DFT results

Calculations on an O atom (bonded to 2 Si at 1.62 to 1.65 Å with an angle of 131°; 3.1 Å from the defect's centre; 1.5 Å into the amorphous SiO2 from the interface) at a Si dangling bond (backed by three Si, a centre of the Pb family) (charge 0; spin moment 1 μB; 0.9 Å into the Si from the interface) in a stack of SiO₂-covered Si(001) strained by 1.5% in biaxial compression with HSE (remark: one small model of the interface) yield an IAO partial charge on O in the ground state of -0.91 e.

Calculations on an O atom (bonded to 2 Si at 1.62 to 1.64 Å with an angle of 135°; 5.5 Å from the defect's centre; 3.7 Å into the amorphous SiO2 from the interface) at an O vacancy (charge -1; spin moment 1 μB; 0.5 Å into the monoclinic HfO2 from the interface) in a stack of monoclinic HfO2(001) on amorphous SiO2 with HSE (remark: one small model of the interface) yield an IAO partial charge on O in the ground state of -0.91 e.